First-principles data

Calculations on the reaction Si-O + H2O → Si-OH + H-O of one molecule with one Si-O bond in amorphous SiOCN with 11 at.% H (Si₄₀O₄₀N₁₈C₁₀H₁₄ model) (at one 1.67 Å bond picked for a low product, with the attacked Si bonded to 3 O and 1 C, and the leaving O to 2 Si at an angle of 172° to the bond, with the molecule beside it, before it reacts) with r2SCAN+rVV10 (remark: the glass is a bond-switching model) yield a net Bader charge of the silicon atom under attack of 3.09 e, a Bader effective charge of the departing O atom of -1.63 e, a Bader charge of the molecule-derived O of -1.23 e and a partial charge (Bader) on the transferred H of 0.62 e.